Computed values

When Sn₃RhLa₂ in Cm is calculated with r2SCAN, the Sn 5s electron count per atom (filled states) is 1.4, the normalized first moment of the occupied Sn 5s projected density of states about EF is -7.38 eV, the Sn 5p electron count per atom (filled states) is 2.6 and the normalized first moment of the occupied Sn 5p projected density of states about EF is -2.49 eV. When Pt₃Ni₃Sc₂ in Pmmm is calculated with r2SCAN, the Sc 3d electron count per atom (filled states) is 2.0, the normalized first moment of the occupied Sc 3d projected density of states about EF is -2.91 eV, the Ni 3d electron count per atom (filled states) is 8.8, the normalized first moment of the occupied Ni 3d projected density of states about EF is -1.67 eV, the Pt 5d electron count per atom (filled states) is 9.0 and the normalized first moment of the occupied Pt 5d projected density of states about EF is -3.70 eV. We ran r2SCAN on Al₅CoMg in P4/mmm and found that its Co 3d electron count per atom (filled states) is 8.1, its normalized first moment of the occupied Co 3d projected density of states about EF is -2.03 eV, its Al 3p electron count per atom (filled states) is 2.3 and its normalized first moment of the occupied Al 3p projected density of states about EF is -3.86 eV. When C₁₂H₃₀O₂₄Sm₂ in P1̄ is calculated with r²SCAN+rVV10, the Sm 5d electron count per atom (filled states) is 1.1, the DOS-weighted average of E − E_VBM over occupied Sm 5d states is -3.28 eV, the H 1s electron count per atom (filled states) is 0.4, the DOS-weighted average of E − E_VBM over occupied H 1s states is -6.17 eV, the C 2p electron count per atom (filled states) is 2.4 and the DOS-weighted average of E − E_VBM over occupied C 2p states is -4.76 eV.